Computed values

compound; symmetry; method; magnetic moment [μ_B/atom]; measured
Sc2Mn2GeSiC; Cm; DFT (r2SCAN); 0.05; -
Pu2H2IBr3; P3m1; r2SCAN+rVV10; 0.00; -
Cs2Zr7CBr18; R-3; r2SCAN+rVV10; 0.07; -
YMn4Ga8; I4/mmm; DFT (r2SCAN); 0.00; -
K6RhF12; P-1; DFT (r2SCAN); 0.16; -
TcCl3; C2/m; r2SCAN+rVV10; 0.00; -
CoVAsO6; P-31c; r2SCAN+U; 0.00; -
BaAg2CuV2O8; P-1; r2SCAN+U; 0.07; -
La6PdZn2; P-62m; DFT (r2SCAN); 0.01; -
Co3TeI7; P1; r2SCAN+U+rVV10; 0.00; -
Y3GaSn2; Pnma; DFT (r2SCAN); 0.06; -
ZnScCrO4; Imma; r2SCAN+U; 0.00; -
Ba3Pu2O7; I4/mmm; DFT (r2SCAN); 0.00; -
Ti8CuSn2; C2/m; DFT (r2SCAN); 0.00; -
CeMoO4Cl; Pc; r2SCAN+U; 0.14; -
GdCuSi; P63/mmc; DFT (r2SCAN); 2.40; GdCuSi (AlB2 type, P6/mmm): saturation moment per atom 2.3 μB
Hf8Ni3Ag; P4/mmm; DFT (r2SCAN); 0.00; -
Ni3Pt; Pmmm; DFT (r2SCAN); 0.70; Ni0.75Pt0.25 (alloy): saturation moment per atom 0.44 μB
Cr2NiRh5; I4/mmm; DFT (r2SCAN); 0.32; -
Rb3YNp2Te6; C2/m; r2SCAN+rVV10; 0.00; -
CsCuFe2Cl8; C2/m; r2SCAN+U+rVV10; 0.00; -
LaRhSbO6; P312; DFT (r2SCAN); 0.11; -
CaCeH5; I41md; DFT (r2SCAN); 0.14; -
Ca6MnN5; P63/mcm; DFT (r2SCAN); 0.00; -